{"formula": "Si(100)-(2×1), with one Cl on each dimer atom", "case": "etch step (*Si)2(*SiCl)Si• + SF4(g) → (*Si)2(*SiCl)SiF + SF3(g) (the dangling bond taking F from SF4), 1.18 nm² cell", "xc": "HSE06-D3(BJ)//r2SCAN+rVV10", "remark": "this method missed its lab check on barriers; semilocal DFT tends to lower or remove radicals' barriers", "activation barrier relative to the adsorbed state [eV]": 0.21, "transition-state energy vs. reactants at infinite separation [eV]": 0.00, "reverse activation energy from the adsorbed products [eV]": 1.79, "overall activation energy with desorption included, taken as the largest climb from any state to a later one [eV]": 0.21}
{"formula": "methylated amorphous SiO2 (a model of SiOCH), with 2.8 Si-CH3 and 1.4 OH per nm², carrying the product of O-H* + Ru(EtCp)(dmpd) → O-Ru(EtCp)* + Hdmpd", "case": "reaction Ru(EtCp)* + H2 → RuH* + EtCpH, in-plane cell area 1.45 nm²", "xc": "rev-vdW-DF2//r2SCAN+rVV10", "remark": "not checked against measurements; from a constrained structure, not a true saddle; one patch of a glass that a learned potential made; the precursor's own reaction is doubtful; the slab may have a lower form", "activation energy from the adsorbed state [eV]": 0.79, "E_TS − E(separated reactants) [eV]": 0.37}